First-principles data

## 4H-SiC (space group P63mc), O on C's site next to S on C's site, 4H polytype, charge +1, spin 1/2, on the hexagonal site of C and the hexagonal site of C, about C1 symmetry, nucleus: Si with 1 O at 1.87 Å, 2 C at 1.88 to 1.89 Å, 1 Si at 2.39 Å and 1 S at 2.48 Å, 3.1 Å from the atom with the most spin
hybrid DFT (HSE06) results
remark: probably depends on the cell's size; sensitive to the k-mesh; rough, as it's sensitive to the k-mesh; the isotropic part lacks core polarization
isotropic ²⁹Si hyperfine coupling a: -34.0 MHz
axial ²⁹Si hyperfine coupling b (A∥ = a + 2b): -5.37 MHz

## diamond cubic Si (space group Fd-3m), Sn on Si's site next to Te on Si's site, charge +1, spin 1/2, about C3v symmetry, nucleus: Si with 4 Si at 2.35 to 2.36 Å, 5.76 Å from the atom with the most spin, mean of 6 alike
hybrid DFT (HSE06) results
remark: probably depends on the cell's size; the isotropic part lacks core polarization
isotropic ²⁹Si hyperfine coupling a: -19.4 MHz
axial ²⁹Si hyperfine coupling b (A∥ = a + 2b): -0.35 MHz